According to PBEsol, the Pd_{Zn}^× defect in RhPdZnGa in P4mm, tetragonal (32-atom cell) has a DOS near EF (about ±0.4 eV) of 0.315 states/eV per atom.
According to WC, the Bi_{Ta} defect in TiTaSn4 in I4/mcm, tetragonal (1 in 4) (remark: doubtful: it includes the strain energy of another functional's geometry) has a substitution energy of 1.12 eV.